DFT results

crystal  space group  theory  result
Na2MnAlS4  I-4  r2SCAN  mean Bader charge on sodium atoms 0.87 e; mean Bader charge on manganese atoms 1.29 e; mean Bader charge on aluminum atoms 2.34 e; mean Bader charge on sulfur atoms -1.34 e
Ti2Ta2Co  I4/mmm  r2SCAN  mean Bader charge on titanium atoms 1.10 e; mean Bader charge on tantalum atoms -0.43 e; mean Bader charge on cobalt atoms -1.33 e
C5H7N11O6  P-1  r2SCAN+rVV10  mean Bader charge on carbon atoms 0.86 e; mean Bader charge on hydrogen atoms 0.46 e; mean Bader charge on oxygen atoms -0.50 e; mean Bader charge on nitrogen atoms -0.41 e
Y4ZnGa3  P4/mmm, no. 123  r2SCAN  mean Bader charge on yttrium atoms 1.45 e; mean Bader charge on zinc atoms -1.22 e; mean Bader charge on gallium atoms -1.53 e
Sc2PtAu  Pmc21  r2SCAN  mean Bader charge on scandium atoms 1.65 e; mean Bader charge on platinum atoms -1.79 e; mean Bader charge on gold atoms -1.51 e
CuAu3Al  C2/m, no. 12  r2SCAN  mean Bader charge on copper atoms 0.29 e; mean Bader charge on gold atoms -0.74 e; mean Bader charge on aluminum atoms 1.92 e
C14H17N3O5  P-1, no. 2  r2SCAN+rVV10  mean Bader charge on carbon atoms 0.47 e; mean Bader charge on hydrogen atoms 0.22 e; mean Bader charge on oxygen atoms -1.24 e; mean Bader charge on nitrogen atoms -1.34 e
CaB9N  R-3m, no. 166  r2SCAN  mean Bader charge on calcium atoms 1.47 e; mean Bader charge on boron atoms 0.09 e; mean Bader charge on nitrogen atoms -2.24 e
La2Pt6SiSb  Pmmn  r2SCAN  mean Bader charge on lanthanum atoms 1.76 e; mean Bader charge on platinum atoms -0.88 e; mean Bader charge on silicon atoms 1.42 e; mean Bader charge on antimony atoms 0.31 e
Rb3La2YO6  C2/m, no. 12  r2SCAN  mean Bader charge on rubidium atoms 0.80 e; mean Bader charge on lanthanum atoms 2.05 e; mean Bader charge on yttrium atoms 2.17 e; mean Bader charge on oxygen atoms -1.45 e
Y3Co13B2  P6/mmm  r2SCAN  mean Bader charge on yttrium atoms 1.67 e; mean Bader charge on cobalt atoms -0.30 e; mean Bader charge on boron atoms -0.52 e
LiNp4O12  P-1  r2SCAN+U  mean Bader charge on lithium atoms 0.92 e; mean Bader charge on neptunium atoms 2.86 e; mean Bader charge on oxygen atoms -1.03 e
MgAu3Zn2  P4/mmm, no. 123  r2SCAN  mean Bader charge on magnesium atoms 1.63 e; mean Bader charge on gold atoms -0.94 e; mean Bader charge on zinc atoms 0.60 e
Cu7Ag  P4/mmm, no. 123  r2SCAN  mean Bader charge on copper atoms 0.01 e; mean Bader charge on silver atoms -0.09 e
Na2CuIrF7  Imma, no. 74  r2SCAN  mean Bader charge on sodium atoms 0.92 e; mean Bader charge on copper atoms 1.42 e; mean Bader charge on iridium atoms 1.73 e; mean Bader charge on fluorine atoms -0.71 e
RbPaN2  R-3m, no. 166  r2SCAN  mean Bader charge on rubidium atoms 0.77 e; mean Bader charge on protactinium atoms 2.51 e; mean Bader charge on nitrogen atoms -1.64 e